DFT results

We ran transition-state theory on PBEsol on an isolated Co adatom on 2 ML of pseudomorphic Rh on Ir(111) (remark: not checked against measurements; the added element's arrangement is assumed) and found that its surface-diffusion hop rate per path, lowest-barrier direction, 25 °C is 4.7e+07 s⁻¹, its surface-diffusion hop rate per path, lowest-barrier direction, 100 °C is 4.4e+08 s⁻¹, its surface-diffusion hop rate per path, lowest-barrier direction, 250 °C is 5.8e+09 s⁻¹ and its surface-diffusion hop rate per path, lowest-barrier direction, 400 °C is 2.4e+10 s⁻¹.

We ran DD-PBE0 on HSE06 geometries on Al on In's site next to Mg on In's site in bixbyite In2O3 in Ia-3 (charge 0, spin 1/2, on the In site with 6 O at a mean 2.18 Å and the In site with 6 O at a mean 2.19 Å, about C1 symmetry, nucleus: In with 6 O at 2.12 to 2.26 Å, 2.26 Å from the atom with the most spin) (remark: a lower, rearranged state exists; the isotropic part lacks core polarization) and found that its isotropic part of the ¹¹⁵In hyperfine interaction is -103 MHz and its ¹¹⁵In dipolar hyperfine coupling T (A∥ = A_iso + 2T) is -2.66 MHz.

We ran r2SCAN+rVV10 on the etch step (*Si)2SiI2 + I2(g) → (*Si)SiI3 + *SiI (I2 breaking the Si-Si back bond; once the site has reacted with 1 HI) on (111)-oriented silicon in which every top surface atom carries one H atom (in-plane cell area of 1.15 nm²) (remark: a ligand bridges two atoms, which the equation doesn't show; other bonds change too) and found that its zero-point vibrational energy (ZPVE) contribution to the reaction energy from isolated reactants to product is -0.01 eV.

We ran PW6B95-D3(BJ)//ωB97X-D3(BJ) on the gas-phase ligand exchange Al(CH3)2Cl + BBr3 → Al(CH3)BrCl + BBr2CH3 (remark: not checked against measurements) and found that its heat of reaction ΔH at 298 K is -105.2 kJ/mol.